Calculated properties

Task: estimate the PBEsol result for the (1 1 1) surface plane of Cs2TaI6 (space group Fm-3m) (6.6 Å thin film).
Answer: E_surf 0.07 J/m²

Task: estimate the r2SCAN result for the (110) surface of Ti5Ru4Ga (space group P4/mmm) (8.7 Å film).
Answer: E_surf 2.39 J/m²

Task: estimate the HSE06 result for the (0 0 1) surface plane of Au8CuIn2 (space group Immm) (17.7 Å thin film) (remark: doubtful: it includes the strain energy of another functional's geometry).
Answer: E_surf 0.81 J/m²

Task: estimate the PBEsol result for the (1 1 0) surface plane of Co3Al2Si (space group P4/mmm) (3.9 Å thin film).
Answer: E_surf 2.25 J/m²

Task: estimate the HSE06 result for the (10-10) surface of YSc2S3 (space group P-3m1) (6.4 Å film) (remark: doubtful: it includes the strain energy of another functional's geometry).
Answer: E_surf 1.14 J/m²

Task: estimate the HSEsol result for the (100) surface of CuTa2O6 (space group Imm2) (8.5 Å film) (remark: doubtful: it includes the strain energy of another functional's geometry).
Answer: E_surf 1.18 J/m²

Q: What does r²SCAN+D3(BJ) give for the (010) surface of Ca2AgCu2 (space group C2/c) (8.4 Å film)?
A: The E_surf is 1.06 J/m².

Q: What does PBEsol+SOC give for the (100) surface of NdRh2B2C (space group I4/mmm) (3.8 Å film)?
A: The E_surf is 2.03 J/m².

Task: estimate the PBEsol result for the (110) surface of Ti2Ag5 (space group I4/mmm) (10.2 Å film).
Answer: E_surf 1.54 J/m²

Q: What does r2SCAN give for the (100) surface of MgHfZn (space group P4/nmm) (8.0 Å film)?
A: The E_surf is 1.47 J/m².

Task: estimate the r2SCAN result for the (1 1 0) surface plane of Ti2Fe (space group I4/mmm) (8.3 Å thin film).
Answer: E_surf 2.10 J/m²

Q: What does PBEsol give for the (010) surface of WInO4 (space group Cmmm) (3.5 Å film)?
A: The E_surf is 0.72 J/m².

Task: estimate the HSE06 result for the (0 0 1) surface plane of IrNiSi (space group P4/nmm) (11.9 Å thin film) (remark: doubtful: it includes the strain energy of another functional's geometry).
Answer: E_surf 2.42 J/m²

Q: What does PBEsol+U give for the (1 0 0) surface plane of NiSiSe (space group Pca2_1) (8.5 Å thin film) (remark: doubtful: it includes the strain energy of another functional's geometry)?
A: The E_surf is 0.71 J/m².

Q: What does r²SCAN+D3(BJ)-ATM give for the (1 0 0) surface plane of VSnO4 (space group I4_1md) (9.8 Å thin film)?
A: The E_surf is 0.89 J/m².

Task: estimate the HSE06 result for the (1 1 0) surface plane of WMnFeAl (space group F-43m) (4.1 Å thin film) (remark: doubtful: it includes the strain energy of another functional's geometry).
Answer: E_surf 1.93 J/m²

Q: What does PET-OMat-S (machine-learned potential) give for the (010) surface of InSn5 (space group Cmmm) (21.6 Å film)?
A: The E_surf is 0.28 J/m².

Task: estimate the SevenNet-0 (machine-learned potential) result for the (1 0 0) surface plane of AcHO2 (space group P2_1/m) (13.0 Å thin film).
Answer: E_surf 0.42 J/m²

Task: estimate the HSE06 result for the (1 0 0) surface plane of Tl2HSBr (space group P2_1/m) (12.0 Å thin film).
Answer: E_surf 0.06 J/m²

Task: estimate the SCAN result for the (1 1 0) surface plane of Al2GeTe (space group I-42d) (19.0 Å thin film) (remark: doubtful: it includes the strain energy of another functional's geometry).
Answer: E_surf 0.72 J/m²

Task: estimate the HSE06 result for the (0 1 0) surface plane of K2SrCd2O4 (space group C2/m) (7.4 Å thin film).
Answer: E_surf 0.60 J/m²

Q: What does PBEsol give for the (1 0 0) surface plane of SrPdIn4 (space group P2_1/m) (8.8 Å thin film)?
A: The E_surf is 0.87 J/m².

Q: What does r²SCAN+D3(BJ)-ATM+SOC give for the (100) surface of In4AlAsSb4 (space group Imm2) (9.0 Å film) (remark: doubtful: it includes the strain energy of another functional's geometry)?
A: The E_surf is 0.58 J/m².

Task: estimate the PET-OMAD-S (machine-learned potential) result for the (10-10) surface plane of Zr6GeSb2 (space group P-62m) (13.0 Å thin film).
Answer: E_surf 1.53 J/m²

Q: What does r2SCAN give for the (1 1 0) surface plane of La3Pt3P2 (space group Cmcm) (7.8 Å thin film)?
A: The E_surf is 1.32 J/m².

Task: estimate the PBEsol result for the (11-20) surface plane of NaBeP (space group P6_3/mmc) (5.5 Å thin film).
Answer: E_surf 1.07 J/m²

Q: What does EAM (force field) give for the (0 0 1) surface plane of Ti6Co5Cu (space group Immm) (12.5 Å thin film)?
A: The E_surf is 1.71 J/m².

Task: estimate the PBEsol result for the (1 0 0) surface plane of TiVN (space group P4/nmm) (6.0 Å thin film).
Answer: E_surf 2.99 J/m²

Q: What does Stillinger-Weber (force field) give for the (0 1 0) surface plane of Cd4S3Te (space group Cm) (10.6 Å thin film)?
A: The E_surf is 0.77 J/m².

Q: What does r2SCAN give for the (1 0 0) surface plane of YbFe4Ge2 (space group P4_2/mnm) (10.6 Å thin film) (remark: doubtful: it includes the strain energy of another functional's geometry)?
A: The E_surf is 1.57 J/m².

Task: estimate the PET-OMat-S (machine-learned potential) result for the (1 0 0) surface plane of Fe2Pt3 (space group Fdd2) (4.6 Å thin film).
Answer: E_surf 1.50 J/m²

Q: What does PBEsol give for the (11-20) surface plane of Ru3RhPt2 (space group P3m1) (5.4 Å thin film)?
A: The E_surf is 3.11 J/m².